DFT results

| crystal | symmetry | system | theory | average bond length from Ga to its 14 closest atoms [angstrom] | average bond length from Al to its 14 closest atoms [angstrom] |
|---|---|---|---|---|---|
| monoclinic Re2AlGaSi2 | P2_1/m | (2,2) superlattice | r²SCAN | 2.828 | 2.822 |